First-principles data

1. intermetallic Nb5Pt2 [I4/mmm, #139]: WC near-Fermi-level density of states (DOS, window half-width ≈ 0.2 eV) 0.936 states/eV per atom
2. CGeSi3 [C2/m, #12], pressurized to 4 GPa: PBEsol near-Fermi-level density of states (DOS, window half-width ≈ 0.2 eV) 0.119 states/eV per atom